DFT results

formula & system & method & H-I distance (forming bond) [Å] & H-I Mayer bond order (forming bond) \\
\hline
transition state for the gas-phase protolysis reaction Ta(CH$_3$O)$_2$I$_3$ + CH$_3$OH → Ta(CH$_3$O)$_3$I$_2$ + HI & singlet path & ωB97X-D3(BJ) & 2.04 & 0.47 \\